Simulation summary

PBEsol run on Heusler LuCu2In [Fm-3m] finished: density of electronic states g(E) within roughly 0.2 eV on either side of the Fermi level = 0.354 states/eV per atom, average Fermi velocity = 7.169 10⁵ m/s
PW91 run on rock-salt TiN [Fm-3m] finished: density of electronic states g(E) within roughly 0.2 eV on either side of the Fermi level = 0.408 states/eV per atom, average Fermi velocity = 7.226 10⁵ m/s
LDA run on LiLaRu2O6 [P4/mmm], at 20 GPa finished: density of electronic states g(E) within roughly 0.2 eV on either side of the Fermi level = 0.656 states/eV per atom
r2SCAN+rVV10 run on Cd3SeTe2 [P-3m1], at 3 GPa (remark: doubtful) finished: density of electronic states g(E) within roughly 0.2 eV on either side of the Fermi level = 0.236 states/eV per atom